Experimentally, bulk ZrGe (Pnma) has a band gap of 0 eV (metallic, no gap). We ran DFT (PBEsol) on a (001)-oriented FeB-type zirconium monogermanide surface (13.4 Å slab) and found that its calculated band gap is 0.00 eV.
When Au_Zn (site 2 of 2) in beta-zinc diphosphide (substituted fraction x = 1/16) is calculated with PET-OMat-S (machine-learned potential), the substitution energy is 0.71 eV.
When a (010)-oriented Zr₂RhAu₆ surface (C2/m) (5.8 Å slab) is calculated with DFT (r2SCAN), the surface energy is 1.56 J/m2.
We ran DFT (r2SCAN) on Ti₃Co₂IrRh₃Al₃ (Imm2) and found that its bulk modulus is 214 GPa.
We ran r²SCAN+D3(BJ)-ATM on Hf₃Zr₂CN₄ (R3m) and found that its density of states within about 0.4 eV of the Fermi level is 0.273 states/eV per atom.
When As_Si in ThSi2-type yttrium disilicide (substituted fraction x = 1/20) is calculated with hybrid DFT (HSE06), the substitution energy is -0.04 eV.
We ran DFT (LDA) on a (110)-oriented slab of BaPdTe (approximately 11 Å thick, indexed in the ordered unit cell, with Sr on the outermost Ba sites) and found that its calculated smallest direct gap is 0.582 eV.
When a (112̄0)-oriented Nb₄AlC₂As surface (P6̄m2) (4.8 Å slab) is calculated with r²SCAN+D3(BJ), the density of states within about 0.2 eV of the Fermi level is 0.570 states/eV per atom.